Relaxed structures from a DFT study of these cases:
- Ir in place of one Si atom in the top plane of the Si-terminated tetragonal MoSi2(112) surface
- Ir in place of one Si atom 0.5 Å below the Si-terminated tetragonal MoSi2(112) surface
- Ir in place of one Si atom 2.5 Å below the Si-terminated tetragonal MoSi2(112) surface
- Ir in place of one Si atom 4.4 Å below the Si-terminated tetragonal MoSi2(112) surface

They can include metastable forms, forms that only their symmetry keeps from distorting, and reference structures, such as a clean host or a free molecule. Many lattices were held, and may come from another functional. Learned potentials proposed many of the starting structures, and made any amorphous part.

A slab (1 Ir, 20 Mo and 47 Si atoms), relaxed in rev-vdW-DF2 with the first 20 atoms held:
68
Lattice="9.0932 0 0 -4.5466 9.0856 0 0 0 24" pbc="T T F"
Si 2.273 3.452 5.5
Si 6.82 3.452 5.5
Si -2.273 7.995 5.5
Si 2.273 7.995 5.5
Si 0 2.289 6.172
Si 4.546 2.289 6.172
Si 0 6.832 6.172
Si 4.546 6.832 6.172
Mo 2.273 1.168 6.82
Mo 6.82 1.168 6.82
Mo -2.273 5.711 6.82
Mo 2.273 5.711 6.82
Si 0 0.047 7.468
Si 4.546 0.047 7.468
Si 0 4.59 7.468
Si 4.546 4.59 7.468
Si 2.273 3.426 8.141
Si 6.82 3.426 8.141
Si -2.273 7.969 8.141
Si 2.273 7.969 8.141
Mo -0.001 2.297 8.801
Mo 4.548 2.295 8.794
Mo 0 6.832 8.796
Mo 4.547 6.832 8.803
Si 2.271 1.161 9.396
Si 6.821 1.16 9.397
Si -2.275 5.699 9.4
Si 2.275 5.7 9.403
Si 4.545 0 10.084
Si 9.089 0.007 10.108
Si 0.008 4.55 10.12
Si 4.545 4.551 10.127
Mo -2.289 7.961 10.741
Mo 2.28 7.965 10.742
Mo 2.277 3.418 10.758
Mo 6.815 3.426 10.759
Si 0.009 2.306 11.423
Si 4.55 2.296 11.395
Si 0.003 6.827 11.406
Si 4.543 6.837 11.447
Si 2.269 1.132 12.07
Si 6.806 1.139 12.062
Si -2.268 5.688 12.067
Si 2.273 5.704 12.097
Mo -0.004 0.028 12.746
Mo 0.001 4.564 12.746
Mo 0.003 9.078 12.669
Mo 4.524 4.546 12.784
Si 2.313 3.409 13.301
Si 6.85 3.442 13.319
Si -2.265 7.934 13.289
Si 2.276 7.971 13.335
Si -0.182 2.242 14.043
Si 4.504 2.177 14.004
Si -0.045 6.878 14.136
Si 4.495 6.781 14.19
Mo 2.318 1.024 14.613
Mo 6.74 1.144 14.614
Mo -2.271 5.697 14.607
Mo 2.228 5.786 14.64
Si 4.515 0.001 15.306
Si -0.072 0.186 15.389
Ir 1.379 3.25 15.461
Si 6.077 3.446 15.635
Si 3.736 4.071 15.581
Si -0.151 4.975 15.601
Si -2.622 7.844 15.717
Si 2.21 7.939 15.822

A slab (1 Ir, 20 Mo and 47 Si atoms), relaxed in rev-vdW-DF2 with the first 20 atoms held:
68
Lattice="9.0932 0 0 -4.5466 9.0856 0 0 0 24" pbc="T T F"
Si 2.273 3.452 5.5
Si 6.82 3.452 5.5
Si -2.273 7.995 5.5
Si 2.273 7.995 5.5
Si 0 2.289 6.172
Si 4.546 2.289 6.172
Si 0 6.832 6.172
Si 4.546 6.832 6.172
Mo 2.273 1.168 6.82
Mo 6.82 1.168 6.82
Mo -2.273 5.711 6.82
Mo 2.273 5.711 6.82
Si 0 0.047 7.468
Si 4.546 0.047 7.468
Si 0 4.59 7.468
Si 4.546 4.59 7.468
Si 2.273 3.426 8.141
Si 6.82 3.426 8.141
Si -2.273 7.969 8.141
Si 2.273 7.969 8.141
Mo -0.002 2.295 8.791
Mo 4.549 2.294 8.795
Mo 0.002 6.833 8.799
Mo 4.547 6.833 8.788
Si 2.275 1.161 9.397
Si 6.819 1.161 9.401
Si -2.273 5.701 9.4
Si 2.272 5.701 9.402
Si 0.003 0.003 10.089
Si 4.55 0.006 10.104
Si 0.004 4.549 10.127
Si 4.545 4.549 10.107
Mo -2.262 7.96 10.736
Mo 2.268 7.967 10.74
Mo 2.267 3.421 10.752
Mo 6.831 3.423 10.753
Si 0.001 2.302 11.41
Si 4.536 2.306 11.428
Si 4.543 6.835 11.406
Si 0.005 6.841 11.452
Si 2.276 1.137 12.059
Si 6.822 1.143 12.074
Si -2.262 5.681 12.071
Si 2.272 5.688 12.076
Mo 4.544 0.034 12.73
Mo 9.091 -0.001 12.682
Mo 4.543 4.563 12.697
Mo 0.023 4.541 12.792
Si 6.755 3.417 13.309
Si -2.257 7.923 13.296
Si 2.259 7.964 13.313
Si 2.298 3.404 13.365
Si 0.047 2.197 14.05
Si 4.571 6.853 14.104
Si 4.616 2.295 14.179
Si 0.007 6.777 14.221
Mo 2.258 1.029 14.588
Mo 6.855 1.142 14.625
Mo -2.312 5.667 14.609
Mo 2.31 5.749 14.615
Si 0.03 0.016 15.309
Si 4.58 0.022 15.315
Si 4.577 4.827 15.456
Si -1.644 3.415 15.649
Si 0.665 4.185 15.589
Ir 2.893 3.213 15.753
Si -2.224 7.858 15.767
Si 2.362 7.923 15.791

A slab (1 Ir, 20 Mo and 47 Si atoms), relaxed in rev-vdW-DF2 with the first 20 atoms held:
68
Lattice="9.0932 0 0 -4.5466 9.0856 0 0 0 24" pbc="T T F"
Si 2.273 3.452 5.5
Si 6.82 3.452 5.5
Si -2.273 7.995 5.5
Si 2.273 7.995 5.5
Si 0 2.289 6.172
Si 4.546 2.289 6.172
Si 0 6.832 6.172
Si 4.546 6.832 6.172
Mo 2.273 1.168 6.82
Mo 6.82 1.168 6.82
Mo -2.273 5.711 6.82
Mo 2.273 5.711 6.82
Si 0 0.047 7.468
Si 4.546 0.047 7.468
Si 0 4.59 7.468
Si 4.546 4.59 7.468
Si 2.273 3.426 8.141
Si 6.82 3.426 8.141
Si -2.273 7.969 8.141
Si 2.273 7.969 8.141
Mo 0 2.293 8.794
Mo 4.547 2.292 8.794
Mo 0 6.837 8.79
Mo 4.547 6.838 8.79
Si 2.272 1.16 9.405
Si 6.821 1.161 9.404
Si -2.273 5.703 9.401
Si 2.273 5.703 9.401
Si 0 0.01 10.101
Si 4.547 0.003 10.105
Si 0.001 4.549 10.098
Si 4.548 4.545 10.096
Mo 2.267 3.422 10.743
Mo 6.827 3.422 10.743
Mo -2.272 7.962 10.742
Mo 2.273 7.962 10.74
Si 4.546 2.292 11.437
Si -0.001 6.835 11.44
Si 4.547 6.846 11.436
Si 0 2.315 11.457
Si 2.265 1.139 12.087
Si 6.828 1.139 12.084
Si -2.274 5.677 12.06
Si 2.276 5.676 12.057
Mo 0.001 0.005 12.706
Mo 4.546 0.006 12.719
Mo 4.547 4.549 12.694
Mo 0.001 4.565 12.746
Si 2.31 3.399 13.322
Si 6.786 3.399 13.323
Si -2.253 7.926 13.298
Si 2.256 7.925 13.295
Si 4.547 2.278 14.232
Si 0.001 2.397 14.242
Si 4.544 6.823 14.167
Si 0 6.748 14.28
Mo 2.265 1.104 14.627
Mo 6.831 1.106 14.62
Mo -2.329 5.639 14.597
Mo 2.329 5.638 14.593
Si 4.544 0 15.308
Si -0.008 0.077 15.294
Si 4.545 4.537 15.306
Ir 0 4.619 15.635
Si 2.392 7.866 15.745
Si 1.94 3.316 15.802
Si 7.154 3.313 15.805
Si -2.457 7.861 15.752

A slab (1 Ir, 20 Mo and 47 Si atoms), relaxed in rev-vdW-DF2 with the first 20 atoms held:
68
Lattice="9.0932 0 0 -4.5466 9.0856 0 0 0 24" pbc="T T F"
Si 2.273 3.452 5.5
Si 6.82 3.452 5.5
Si -2.273 7.995 5.5
Si 2.273 7.995 5.5
Si 0 2.289 6.172
Si 4.546 2.289 6.172
Si 0 6.832 6.172
Si 4.546 6.832 6.172
Mo 2.273 1.168 6.82
Mo 6.82 1.168 6.82
Mo -2.273 5.711 6.82
Mo 2.273 5.711 6.82
Si 0 0.047 7.468
Si 4.546 0.047 7.468
Si 0 4.59 7.468
Si 4.546 4.59 7.468
Si 2.273 3.426 8.141
Si 6.82 3.426 8.141
Si -2.273 7.969 8.141
Si 2.273 7.969 8.141
Mo 0.002 2.294 8.789
Mo 4.545 2.295 8.789
Mo -0.003 6.836 8.782
Mo 4.551 6.835 8.79
Si 2.27 1.164 9.405
Si 6.822 1.162 9.405
Si -2.276 5.701 9.4
Si 2.277 5.699 9.404
Si 0 0.004 10.103
Si 4.548 0.018 10.094
Si 0.004 4.541 10.109
Si 4.545 4.545 10.101
Mo 6.831 3.419 10.735
Mo 2.277 7.964 10.737
Mo 2.264 3.421 10.762
Mo -2.276 7.973 10.751
Si 0.005 2.293 11.437
Si 4.537 2.316 11.44
Si 0.005 6.834 11.358
Si 4.54 6.84 11.434
Si 6.819 1.139 12.076
Si 2.282 1.152 12.085
Si -2.279 5.69 12.075
Si 2.277 5.667 12.083
Mo 4.558 0.008 12.682
Mo 9.086 0 12.738
Mo -0.009 4.567 12.725
Mo 4.557 4.559 12.695
Si 6.78 3.409 13.292
Si 2.276 7.933 13.333
Si -2.269 7.961 13.346
Si 2.284 3.421 13.475
Si -0.016 6.815 13.886
Si 0.046 2.288 14.193
Si 4.532 2.327 14.188
Si 4.565 6.811 14.183
Mo 2.28 1.079 14.596
Mo 6.814 1.118 14.616
Mo -2.277 5.671 14.629
Mo 2.292 5.697 14.629
Si 0.008 0.047 15.316
Si 4.557 0.136 15.32
Si 4.519 4.602 15.331
Si 0.109 4.634 15.417
Si 7.159 3.33 15.702
Si 2.221 7.902 15.85
Si -2.15 7.879 15.853
Ir 0.046 6.984 16.216

A slab (1 Ir, 20 Mo and 47 Si atoms), relaxed in rev-vdW-DF2 with the first 20 atoms held:
68
Lattice="9.0932 0 0 -4.5466 9.0856 0 0 0 24" pbc="T T F"
Si 2.273 3.452 5.5
Si 6.82 3.452 5.5
Si -2.273 7.995 5.5
Si 2.273 7.995 5.5
Si 0 2.289 6.172
Si 4.546 2.289 6.172
Si 0 6.832 6.172
Si 4.546 6.832 6.172
Mo 2.273 1.168 6.82
Mo 6.82 1.168 6.82
Mo -2.273 5.711 6.82
Mo 2.273 5.711 6.82
Si 0 0.047 7.468
Si 4.546 0.047 7.468
Si 0 4.59 7.468
Si 4.546 4.59 7.468
Si 2.273 3.426 8.141
Si 6.82 3.426 8.141
Si -2.273 7.969 8.141
Si 2.273 7.969 8.141
Mo 0.001 2.29 8.797
Mo 4.545 2.29 8.796
Mo 0.003 6.839 8.795
Mo 4.544 6.838 8.793
Si 2.273 1.158 9.403
Si 6.82 1.164 9.4
Si -2.274 5.705 9.409
Si 2.273 5.703 9.402
Si 0.006 0.002 10.104
Si 4.545 0.006 10.101
Si 0.006 4.55 10.098
Si 4.542 4.55 10.097
Mo 2.271 3.413 10.745
Mo 6.82 3.431 10.751
Mo -2.272 7.957 10.756
Mo 2.271 7.978 10.757
Si 0 2.293 11.421
Si 4.55 2.298 11.423
Si -0.007 6.841 11.427
Si 4.56 6.838 11.429
Si 2.276 1.086 12.087
Si 6.821 1.158 12.071
Si -2.274 5.691 12.119
Si 2.277 5.675 12.064
Mo 0.01 0.015 12.724
Mo 4.535 0.023 12.718
Mo 0.011 4.533 12.716
Mo 4.534 4.533 12.711
Si 2.279 3.392 13.295
Si 6.816 3.387 13.328
Si 2.297 7.944 13.301
Ir -2.263 7.762 13.593
Si -0.012 6.792 14.112
Si -0.018 2.282 14.179
Si 4.532 2.292 14.194
Si 4.523 6.822 14.165
Mo 2.27 1.131 14.618
Mo 6.814 1.099 14.617
Mo 2.268 5.654 14.628
Mo -2.28 5.517 14.756
Si 4.44 0.045 15.333
Si 8.967 0.032 15.335
Si -0.026 4.546 15.335
Si 4.483 4.548 15.321
Si 6.671 3.243 15.818
Si 2.104 3.328 15.774
Si 1.865 7.859 15.76
Si -2.765 7.883 16.003

A slab (1 Ir, 20 Mo and 47 Si atoms), relaxed in rev-vdW-DF2 with the first 20 atoms held:
68
Lattice="9.0932 0 0 -4.5466 9.0856 0 0 0 24" pbc="T T F"
Si 2.273 3.452 5.5
Si 6.82 3.452 5.5
Si -2.273 7.995 5.5
Si 2.273 7.995 5.5
Si 0 2.289 6.172
Si 4.546 2.289 6.172
Si 0 6.832 6.172
Si 4.546 6.832 6.172
Mo 2.273 1.168 6.82
Mo 6.82 1.168 6.82
Mo -2.273 5.711 6.82
Mo 2.273 5.711 6.82
Si 0 0.047 7.468
Si 4.546 0.047 7.468
Si 0 4.59 7.468
Si 4.546 4.59 7.468
Si 2.273 3.426 8.141
Si 6.82 3.426 8.141
Si -2.273 7.969 8.141
Si 2.273 7.969 8.141
Mo 0.002 2.291 8.795
Mo 4.546 2.29 8.796
Mo 0.004 6.838 8.794
Mo 4.544 6.838 8.793
Si 2.273 1.158 9.403
Si 6.819 1.165 9.401
Si -2.273 5.705 9.41
Si 2.274 5.703 9.402
Si 0.002 0.006 10.101
Si 4.542 0.003 10.104
Si 4.542 4.55 10.097
Si 0.005 4.55 10.099
Mo 2.275 3.412 10.745
Mo 6.821 3.43 10.75
Mo -2.274 7.957 10.756
Mo 2.276 7.978 10.757
Si -0.004 2.297 11.423
Si 4.546 2.293 11.422
Si -0.013 6.838 11.43
Si 4.555 6.841 11.428
Si 2.27 1.086 12.088
Si 6.819 1.158 12.07
Si -2.272 5.69 12.12
Si 2.271 5.675 12.063
Mo 0.011 0.024 12.718
Mo 4.535 0.012 12.723
Mo 0.012 4.533 12.713
Mo 4.535 4.533 12.71
Si 2.271 3.391 13.295
Si 6.824 3.386 13.328
Si 2.251 7.944 13.301
Ir -2.291 7.762 13.593
Si 4.557 6.788 14.123
Si 0.011 2.293 14.196
Si 4.561 2.283 14.184
Si 0.024 6.82 14.158
Mo 2.28 1.132 14.619
Mo 6.825 1.098 14.616
Mo 2.279 5.652 14.627
Mo -2.265 5.515 14.754
Si 0.109 0.042 15.333
Si 4.671 0.029 15.334
Si 0.05 4.55 15.323
Si 4.561 4.534 15.326
Si 6.916 3.243 15.822
Si 2.375 3.333 15.778
Si 2.679 7.859 15.762
Si -1.785 7.88 16.002

A slab (1 Ir, 20 Mo and 47 Si atoms), relaxed in rev-vdW-DF2 with the first 20 atoms held:
68
Lattice="9.0932 0 0 -4.5466 9.0856 0 0 0 24" pbc="T T F"
Si 2.273 3.452 5.5
Si 6.82 3.452 5.5
Si -2.273 7.995 5.5
Si 2.273 7.995 5.5
Si 0 2.289 6.172
Si 4.546 2.289 6.172
Si 0 6.832 6.172
Si 4.546 6.832 6.172
Mo 2.273 1.168 6.82
Mo 6.82 1.168 6.82
Mo -2.273 5.711 6.82
Mo 2.273 5.711 6.82
Si 0 0.047 7.468
Si 4.546 0.047 7.468
Si 0 4.59 7.468
Si 4.546 4.59 7.468
Si 2.273 3.426 8.141
Si 6.82 3.426 8.141
Si -2.273 7.969 8.141
Si 2.273 7.969 8.141
Mo -0.001 2.287 8.818
Mo 4.547 2.303 8.799
Mo 0 6.832 8.79
Mo 4.547 6.841 8.792
Si 2.269 1.156 9.404
Si 6.824 1.156 9.405
Si -2.272 5.703 9.4
Si 2.273 5.703 9.399
Si -0.002 0.041 10.142
Si 4.548 0.002 10.095
Si 0 4.508 10.116
Si 4.547 4.559 10.09
Mo 2.28 3.426 10.733
Mo 6.817 3.423 10.739
Mo -2.266 7.945 10.742
Mo 2.261 7.944 10.742
Si 4.548 2.282 11.433
Si 0 6.843 11.427
Si 4.547 6.811 11.422
Ir 0.01 2.159 11.665
Si 2.275 1.117 12.072
Si 6.824 1.121 12.08
Si -2.276 5.676 12.078
Si 2.27 5.676 12.076
Mo 4.543 4.531 12.69
Mo -0.004 4.611 12.691
Mo -0.002 9.079 12.725
Mo 4.54 8.961 12.791
Si 2.28 3.385 13.296
Si 6.819 3.383 13.299
Si -2.256 7.915 13.312
Si 2.264 7.912 13.32
Si 4.531 2.28 14.211
Si -0.022 6.831 14.239
Si 4.524 6.766 14.196
Si -0.022 2.253 14.289
Mo 2.284 1.085 14.639
Mo -2.262 5.619 14.646
Mo 2.249 5.615 14.644
Mo 6.798 1.084 14.653
Si 4.497 0.018 15.342
Si -0.05 4.526 15.287
Si 4.487 4.53 15.312
Si 4.488 9.072 15.376
Si 2.048 3.288 15.798
Si 6.617 3.31 15.802
Si -2.487 7.83 15.778
Si 2.038 7.819 15.795
